Compound & Case & Functional & Remark & Wavenumber of the stiffest harmonic H mode [1/cm] & Bader charge of H [e] \\
\hline
H_O (one H on an O site) in amorphous In-Ga-Sn oxide with In:Ga:Sn = 1:1:1 & charge -1, with H bonded to Sn at 1.91 Å, In at 1.97 Å, and 2.65 Å from the nearest O & r2SCAN & a learned potential made the glass; this method's wavenumbers just missed their lab check & 1364 & -0.45 \\
interstitial H in non-crystalline In-Si oxide of metal ratio In:Si = 5:1 & charge -1, with H bonded to In at 1.84 Å, In at 1.85 Å, and 2.53 Å from the nearest O & r2SCAN & a learned potential made the glass; this method's wavenumbers just missed their lab check & 1686 & -0.44 \\
interstitial H in non-crystalline Sn-Zn oxide of metal ratio Sn:Zn = 1:1 & charge -1, with H bonded to Sn at 1.79 Å, Zn at 1.91 Å, and 2.44 Å from the nearest O & r2SCAN & a learned potential made the glass; this method's wavenumbers just missed their lab check & 1661 & -0.44 \\
an O vacancy holding one H in amorphous In-Sn oxide (In:Sn = 1:1) & charge +1, with H bonded to Sn at 1.88 Å, In at 2.01 Å, and 2.73 Å from the nearest O & r2SCAN & a learned potential made the glass; this method's wavenumbers just missed their lab check & 1271 & -0.46 \\